{"compound": "V2O3", "space_group": "C2/c", "method": "r2SCAN+U", "net spin moment [Bohr magnetons per atom]": 0.00}
{"compound": "trigonal Ti3PO2", "space_group": "P-3m1", "method": "DFT-r2SCAN", "imaginary dielectric function ε_2 (interband only) at 0.5 eV": 107, "imaginary dielectric function ε_2 (interband only) at 0.75 eV": 75, "imaginary dielectric function ε_2 (interband only) at 1 eV": 48, "imaginary dielectric function ε_2 (interband only) at 1.25 eV": 40, "imaginary dielectric function ε_2 (interband only) at 1.5 eV": 30, "imaginary dielectric function ε_2 (interband only) at 2 eV": 15}
{"compound": "Pu7O12", "space_group": "R-3", "method": "r2SCAN+U", "net spin moment [Bohr magnetons per atom]": 1.68}
{"compound": "Y3Ir2Si4", "space_group": "C2/m", "method": "DFT-r2SCAN", "Y 4d electron count per atom (filled states)": 2.2, "DOS-weighted average of E − E_F over occupied Y 4d states [eV]": -2.77, "Ir 5d electron count per atom (filled states)": 8.1, "DOS-weighted average of E − E_F over occupied Ir 5d states [eV]": -3.65, "Si 3p electron count per atom (filled states)": 2.9, "DOS-weighted average of E − E_F over occupied Si 3p states [eV]": -3.65}